First-principles data

When the F-decorated V_P near the interface of In₀.₅Ga₀.₅As grown pseudomorphically on InP(001) (d_int = 2.3 Å (in InP, from interface #1)) is calculated with HSE06 (remark: one site in one model; includes a wider rearrangement of the stack; its depth differs with its charge; not checked against measurements), the binding energy (positive if bound) relative to a free F atom (charge -1 before and after) is 4.28 eV.
We ran HSE06 on an O vacancy with added F near the interface of orthorhombic HfO2(100) on amorphous SiO2 (0.7 Å into the orthorhombic HfO2 from interface 1) (remark: one site in one model; a lower state of another sort isn't counted; not checked against measurements) and found that its binding energy (positive if bound) relative to a free F atom (Fermi level at the VBM of orthorhombic HfO2) is 2.49 eV and its binding energy (positive if bound) relative to a free F atom (Fermi level at mid-gap of orthorhombic HfO2) is 5.51 eV.
We ran HSE06 on a Ge DB (O_3 back-bonds) with added F near the GeO₂/Ge(111) interface (within non-crystalline GeO₂, 5.9 Å from interface no. 2) (remark: one site in one model; the site was built around H, so may be tight; a lower structure may be missing; not checked against measurements) and found that its binding energy (positive if bound) relative to a free F atom (charge 0 before and after) is 5.20 eV and its binding energy (positive if bound) relative to a free F atom (Fermi level at the CBM of Ge) is 5.04 eV.
We ran HSE06 on a •In≡P2O dangling bond with an added F, near the HfO₂/InP(001) interface with In termination (bottom cation-terminated (001) InP/HfO₂ interface #2, site 1.0 Å into InP) (remark: one site in one model; the site was built around H, so may be tight; a lower structure may be missing; the passivant also bonds to other atoms; its depth differs with its charge; not checked against measurements) and found that its binding energy (positive if bound) relative to a free F atom (charge +1 before and after) is 2.49 eV.
We ran HSE06 on defect complex of N_O and F near the interface of amorphous HfO₂ on amorphous In₂O₃ (within non-crystalline In₂O₃, 0.6 Å from interface no. 1) (remark: one site in one model; includes a wider rearrangement of the stack; the defect moves or rebonds away from this site; an unsure charge correction; its depth differs with its charge; not checked against measurements) and found that its binding energy (positive if bound) relative to a free F atom (charge +4 before and after) is 4.56 eV and its binding energy (positive if bound) relative to a free F atom (charge +3 before and after) is 4.44 eV.
When an O vacancy with added F near the interface of amorphous Al2O3 on amorphous SiO2 (2.1 Å into the amorphous Al2O3 from interface 1) is calculated with r2SCAN (remark: one site in one model; not checked against measurements), the binding energy (positive if bound) relative to a free F atom (charge +1 before and after) is 7.41 eV and the binding energy (positive if bound) relative to a free F atom (charge 0 before and after) is 5.79 eV.